{"formula": "non-crystalline Si3N4 with areal densities of 4.3 fluorine atoms/nm² and 4.3 NH groups/nm²", "case": "etch step (*N)3SiF + FNO(g) → (*N)2SiF2 + *N(NO) (FNO breaking the Si-N back bond), site: Si, initial bonds: F 1.58 Å, N 1.73 Å, N 1.77 Å, N 1.80 Å, bond broken: 1.77 Å, cell area: 1.16 nm²", "xc": "r²SCAN+rVV10", "remark": "this method missed its lab check on barriers; a lower path may exist; its edge-sharing tetrahedra may be unusually reactive; one patch of a glass that a learned potential made; one site of one small amorphous model; the saddle may be that of another motion; the surface is metastable, as it has a lower form", "activation barrier (from the adsorbed state) [eV]": 0.53, "transition-state energy (relative to the separated reactants) [eV]": 0.05, "reverse barrier [eV]": 1.34}
{"formula": "otherwise clean GaAs(110)", "case": "reaction C2H5* + H* → C2H6(g) (recombinative desorption) at two top atoms that face each other across a trough (Ga-C2H5 and As-H), 1.35 nm² cell", "xc": "ωB97M-V//r²SCAN+rVV10", "remark": "r2SCAN+rVV10 missed its lab check on barriers", "activation barrier [eV]": 1.37, "reverse barrier (from the adsorbed products) [eV]": 2.23}
{"formula": "amorphous SiO2 presenting 1.4 free OH per nm²", "case": "ligand transfer O* + CH3COCl → O-CO(CH3)* + Cl*, which hands Cl to a top Si atom (originally bonded to 4 O), 1.45 nm² slab cell", "xc": "r²SCAN+rVV10", "remark": "not checked against measurements; a higher saddle may lie on the way; a lower path may exist; one patch of a glass that a learned potential made; the barrier may be largely the molecule's release from another site; the site is in a strained three-membered ring; the surface is metastable, as it has a lower form", "activation barrier (from the adsorbed state) [eV]": 1.69, "transition-state energy (relative to the separated reactants) [eV]": 0.73, "reverse barrier [eV]": 2.29}
{"formula": "clean Ge(001)-2×1", "case": "reaction GeH3CH3(g) → GeH2CH3* + H* (dissociative adsorption) at neighbouring atoms of two dimers in one row (bare Ge and bare Ge), 2.56 nm² cell", "xc": "r²SCAN+rVV10", "remark": "this method missed its lab check on barriers", "activation barrier (from the adsorbed state) [eV]": 0.69, "transition-state energy (relative to the separated reactants) [eV]": 0.12, "reverse barrier [eV]": 1.66, "overall barrier (largest rise from any state to a later one) [eV]": 0.69}
{"formula": "amorphous Ta2O5 with 4.7 OH per nm²", "case": "etch step *Ta + *OH + HCl(g) + H2O(g) → *Ta-Cl + H2O(g) + H2O(g) (HCl turning OH into H2O, with H2O as the proton's relay), at a site with one Ta that starts bonded to O at 1.90, O at 1.90, O at 1.90, O at 2.04, O at 2.09 and O at 2.10 Å, 1.27 nm² cell", "xc": "RPBE//r²SCAN+rVV10", "remark": "not checked against measurements; a higher saddle may lie on the way; one patch of a glass that a learned potential made; the saddle covers only a later part of the step; the surface is metastable, as it has a lower form", "activation barrier (from the adsorbed state) [eV]": 0.26, "transition-state energy (relative to the separated reactants) [eV]": -0.14}
{"formula": "vitreous Si2N2O", "case": "reaction Si-O + CH3OH → Si-OCH3 + H-O of one molecule with one Si-O bond, mean value for 3 representative bonds", "xc": "r²SCAN+rVV10", "remark": "barely checked against measurements; a learned potential made the glass; probably about 0.2 eV too low, to judge by coupled cluster on molecules; at some sites the attacked bond doesn't fully break; at some sites a higher saddle may lie on the way; at some sites it includes the molecule's move from another atom, where it may react more easily", "activation barrier (from the molecule's lowest state beside the bond) [eV]": 2.26}
{"formula": "InN(0001) surface with spectator H adatoms away from the reaction site", "case": "reaction CH3* + H* → CH4(g) (recombinative desorption) at two neighbouring top atoms (In-CH3 and In-H), θ_H = 0.75 ML, cell area 1.30 nm²", "xc": "rev-vdW-DF2//r²SCAN+rVV10", "remark": "r2SCAN+rVV10 missed its lab check on barriers", "activation barrier [eV]": 1.64}
{"formula": "hydroxylated monoclinic ZrO2(-111), with 2.3 terminal OH, 2.3 bridging OH and 2.3 H2O per nm²", "case": "reaction O-H* + Si2Cl6 → O-Si(SiCl3)Cl2* + HCl (first ligand exchange; SiCl3 = trichlorosilyl), A_cell = 1.33 nm²", "xc": "RPBE//r²SCAN+rVV10", "remark": "r2SCAN+rVV10 missed its lab check on barriers; a higher saddle may lie on the way; other bonds change too; the saddle covers only a later part of the step", "activation barrier (from the start of the path) [eV]": 0.38, "transition-state energy (relative to the separated reactants) [eV]": 0.39, "overall barrier (largest rise from any state to a later one, desorption included) [eV]": 0.39}
{"formula": "adsorbate-free hexagonal La2O3(0001) surface", "case": "ligand transfer O* + Hacac → O-H* + acac*, which hands acac to a top La atom (originally bonded to 6 O), 1.20 nm² slab cell", "xc": "HSE06-D3(BJ)//r²SCAN+rVV10", "remark": "not checked against measurements", "activation barrier (from the adsorbed state) [eV]": 0.01, "transition-state energy (relative to the separated reactants) [eV]": -1.19, "reverse barrier [eV]": 0.86, "overall barrier (largest rise from any state to a later one) [eV]": 0.01}
{"formula": "bare surface of amorphous InGaZnO4", "case": "reaction WF6 → WF5* + F* (dissociative adsorption), A_cell = 1.16 nm²", "xc": "rev-vdW-DF2//r²SCAN+rVV10", "remark": "r2SCAN+rVV10 missed its lab check on barriers; a lower path may exist; one patch of a glass that a learned potential made; other bonds change too", "activation barrier (from the start of the path) [eV]": 0.16, "transition-state energy (relative to the separated reactants) [eV]": -1.73, "reverse barrier [eV]": 0.34}
{"formula": "slab of Si(110) whose top-layer atoms are each capped with one H", "case": "etch step Br2(g) → Br (held as an anion, near the surface but with no covalent bond to it) + Br (on a further Si and its neighbour Si), with the surface's Si-Si parted (the first reaction of Br2 near the Si-Si chain bond of (*Si)(*SiH)2SiBr), A_cell = 1.25 nm²", "xc": "RPBE//r²SCAN+rVV10", "remark": "r2SCAN+rVV10 missed its lab check on barriers; a lower path may exist; another bond may react more easily", "activation barrier (from the adsorbed state) [eV]": 0.91, "transition-state energy (relative to the separated reactants) [eV]": 0.90, "reverse barrier [eV]": -0.11, "overall barrier (largest rise from any state to a later one) [eV]": 1.01}
{"formula": "vitreous Na2Si2O5", "case": "reaction Na-O + NH3 → Na-NH2 + H-O of one molecule with one Na-O bond, at the bond with the lowest TS energy found", "xc": "r²SCAN+rVV10", "remark": "barely checked against measurements; a learned potential made the glass; probably about 0.2 eV too low, to judge by coupled cluster on molecules; the search is unsure in glasses with a metal", "activation barrier (from the molecule's lowest state beside the bond) [eV]": 0.98}
{"formula": "(100) surface of Si0.5Ge0.5 in the 2×1 reconstruction with one H at each end of every dimer", "case": "etch step (*Ge)(*Si)Ge(OH)2 + H2O(g) → (*Si)Ge(OH)3 + *GeH (H2O breaking the Ge-Ge back bond; once the site has reacted with 1 H2O), the Ge whose 2.44 Å bond is severed, initially bonded to O (1.79, 1.80 Å), Si (2.40 Å) and Ge (2.44 Å), simulation cell of 1.22 nm²", "xc": "rev-vdW-DF2//r²SCAN+rVV10", "remark": "r2SCAN+rVV10 missed its lab check on barriers; one random arrangement of the alloy", "activation barrier (from the adsorbed state) [eV]": 1.66, "transition-state energy (relative to the separated reactants) [eV]": 1.18, "reverse barrier [eV]": 0.83}
{"formula": "clean InP (110) facet", "case": "reaction CBr4(g) → CBr3* + Br* (dissociative adsorption; CBr3 goes to the P atom and Br to the In atom) at two top atoms that face each other across a trough (bare In and bare P), in-plane supercell area 1.47 nm²", "xc": "HSE06-D3(BJ)//r²SCAN+rVV10", "remark": "r2SCAN+rVV10 missed its lab check on barriers", "activation barrier (largest rise from a minimum to a saddle) [eV]": 0.71, "transition-state energy (relative to the separated reactants) [eV]": -0.16, "overall barrier (largest rise from any state to a later one) [eV]": 0.71}
{"formula": "vitreous Hf2Si2O5N2", "case": "reaction Si-O + HCl → Si-Cl + H-O of one molecule with one Si-O bond, at one 1.6 Å bond picked for a low transition state and for a low product, with the attacked Si bonded to 3 O and 1 N, and the leaving O to 1 Si and 1 Hf at an angle of 137° to the bond", "xc": "PBE0-D3(BJ) on r²SCAN+rVV10 geometries", "remark": "barely checked against measurements; a learned potential made the glass; probably about 0.2 eV too low, to judge by coupled cluster on molecules; the search is unsure in glasses with a metal; includes the molecule's move from another atom, where it may react more easily; the attacked bond doesn't fully break; a higher saddle may lie on the way", "activation barrier (from the molecule's lowest state beside the bond) [eV]": 0.39}
{"formula": "bare W(110)", "case": "reaction SiCl4 → SiCl3* + Cl* (dissociative adsorption), 1.13 nm² cell", "xc": "r²SCAN+rVV10", "remark": "this method missed its lab check on barriers; no saddle was found", "activation barrier (from the start of the path) [eV]": 0.00}